Calculated properties

When Pb2SnS2Te (P-3m1, no. 164) is calculated with r2SCAN-L, the calculated energy gap is 0.46 eV.

When TaNb4 (P-1, no. 2) is calculated with BEEF-vdW, the cell volume per atom is 18.2 Å³/atom.

When K2Cs2SSe (P4mm, no. 99) is calculated with PET-OMat-S (machine-learned potential), the cell volume per atom is 41.7 Å³/atom.

When GePtO4 (I41md, no. 109) is calculated with SevenNet-l3i5 (machine-learned potential), the lowest zone-centre optic mode frequency (negative when imaginary) is 51.06 cm⁻¹.